Simulation summary

At the HSE06 ΔSCF on r2SCAN+rVV10 geometries level, an O atom (bonded to C and Si of the surface) of reacted atomic O (turned into CH3O (with CH3 from the slab, on Si)) on amorphous SiO2 surface at a coverage of 4.1 Si-CH3 groups per nm² (θ = 0.69 nm⁻²) (remark: its lab check passed, but had no case like this; one small patch, and a learned potential made the glass; other products may be lower) shows an O 1s core-level binding energy (CLBE, from the surface's pre-adsorption vacuum level, aligned to one measured peak) of 537.23 eV and a XPS chemical shift of O 1s from the substrate component of -0.05 eV.